Simulation summary

DFT-PBEsol gives MgZn2O3 (space group Cmc2_1) a volume of 11.9 Å³/atom.

DFT-PBE gives GeSi7 (space group Amm2) a volume of 20.8 Å³/atom.

EAM (force field) predicts that AlCoPtNi (space group Pmm2) has a lowest optical-branch frequency at the BZ center (negative for an imaginary mode) of 102.5 cm^-1.

DFT-PBEsol predicts that HfZrGe2O8 (space group I-4) ((001) biaxial strain, ε = +1.6%) has an electron effective mass m* of 0.78 m_0.

DFT-PBE predicts that ScGaO3 (space group R32) (pressurized to 4 GPa) has a volume of 10.8 Å³/atom.

DFT-r2SCAN predicts that TaNb (space group Pm-3m) has an E_f of 0.01 eV atom⁻¹.

MEAM (force field) gives Fe2CoNi2 (space group R-3m) a single-crystal elastic constant C44 of 55.35 GPa, a ν_VRH of 0.339, an isotropic aggregate V_P of 5.824 km/s, a transverse sound velocity v_t of the polycrystalline aggregate of 2.875 km/s and a Θ_D (elastic) of 427.6 K.

DFT-PBEsol gives an ultrathin sheet of BiSbBr6 a lowest optical-branch frequency at the BZ center (negative for an imaginary mode) of 27.77 cm^-1.

GLLB-SC gives high quartz (SiO2) an electron effective mass m* of 0.56 m_0. As measured, SiO2 (amorphous) has an electron mass of 0.5 m_e (film, tunnelling effective mass, thermally grown thin oxide, Fowler-Nordheim tunnelling).

DFT-PBEsol predicts that spinel LiTi2O4 (space group Fd-3m) has an average DOS within approximately ±0.4 eV of the Fermi level of 0.333 states/eV per atom.

DFT-PBE predicts that HgZnTe2 (space group P-4m2) (-1.5% biaxial strain in the (110) plane) has a strain component in the direction normal to (110) of 1.852 %.

DFT-r2SCAN gives CrWN2 (space group Pmm2) (uniaxially strained by +2% along [010]) a volume of 9.3 Å³/atom.